Simulation summary

| formula | symmetry | case | theory | remark | formation energy [eV] |
|---|---|---|---|---|---|
| Ba2PdCuAl6 | R-3m | Al_Cu[0] center, 40-atom cell, from the pure elements | TPSS | doubtful: it includes the strain energy of another functional's geometry | 0.08 |
| AgHgF6 | P-1 | neutral Hg vacancy, 32-atom cell, from the pure elements | DFT-HSE06 | doubtful: it includes the strain energy of another functional's geometry | 5.38 |